Simulation summary

[DFT (r2SCAN)] rhombohedral LaNiPdAl in No. 160: absorption cross section per unit volume of a small sphere in water from 400 to 700 nm = 21 μm²/μm³, absorption cross section per unit volume of a small sphere in water from 700 to 1350 nm = 6.0 μm²/μm³
[DFT (r2SCAN)] La4RhInGe4 in C2/m: Drude plasma frequency = 1.59 eV, RMS Fermi velocity = 2.10 ×10⁵ m/s, figure of merit ρ_0λ = 44.4 ×10⁻¹⁶ Ω m², smallest intraband plasma frequency = 1.22 eV, highest plasma frequency ω_p in any direction = 1.76 eV, product of resistivity and electron mean free path along the most favourable axis = 37.0 ×10⁻¹⁶ Ω m²